DFT results

Ni3Si4 (C2/m), +2.4% isotropic strain within the (010) plane by PBEsol → strain energy Es 11.83 meV per atom, mean in-plane stress σ∥ (positive = tensile) 5.918 GPa
Ta3Mo5 (Imm2), +1% isotropic strain within the (100) plane by PET-OMat-S (machine-learned potential) → strain energy Es 4.126 meV per atom, mean in-plane stress σ∥ (positive = tensile) 3.950 GPa
Pd5PbAs (P4/mmm), -2.4% isotropic strain within the (001) plane by PET-MAD-S 1.6 (machine-learned potential) → strain energy Es 12.60 meV per atom, mean in-plane stress σ∥ (positive = tensile) -5.293 GPa
Pt5Ni4Co (P4/mmm), sheared by +5.4% between the [110] and [001] axes by EAM (force field) → strain energy Es 10.29 meV per atom, shear stress τ 4.838 GPa
AuCu (Pm-3m), -1.2% isotropic strain within the (001) plane by AM05 (remark: doubtful: the k-mesh, or the interpolation on it, may be too coarse) → strain energy Es -1.057 meV per atom
ordered Cd0.5Zn0.5Te (Pna21), -1.2% [001] uniaxial strain by PET-OMat-S (machine-learned potential) → strain energy Es 0.893 meV per atom, σ_uniaxial (tensile > 0) -0.744 GPa
La2YScO6 (P21/c), +0.8% isotropic strain within the (001) plane by PBEsol → strain energy Es 1.409 meV per atom, mean in-plane stress σ∥ (positive = tensile) 2.188 GPa
BaAl2O4 (P6322), +2.4% uniaxial strain along [0001], other dimensions held by r²SCAN → strain energy Es 5.297 meV per atom, σ_uniaxial (tensile > 0) 5.141 GPa